{"compound": "InGaZnO4 in the amorphous state", "system": "In atom (neighbours O at 2.02, 2.02, 2.10 and 2.21 Å; H at 2.12 Å; nearest metal Zn at 2.93 Å; 2.12 Å from the defect) at an O vacancy holding two H (charge +1; as two H on metals; the missing O was bonded to 2 In, 1 Ga and 1 Zn; nearest metals In at 2.1 Å, Zn at 2.2 Å, Ga at 2.3 Å, In at 2.7 Å and Zn at 3.1 Å)", "method": "r2SCAN", "remark": "a learned potential made the glass; the structure isn't a minimum in HSE06; this method's Ga and In couplings were 30 to 70% too small in two measured radicals; the isotropic part lacks core polarization; this form is never the stable one in HSE06", "isotropic hyperfine constant A_iso of ¹¹⁵In [MHz]": -139, "weakest principal hyperfine coupling to the indium-115 nucleus [MHz]": -124, "principal hyperfine parameter Aii of ¹¹⁵In (second largest in magnitude) [MHz]": -145, "¹¹⁵In hyperfine coupling tensor principal component (largest in magnitude) [MHz]": -147}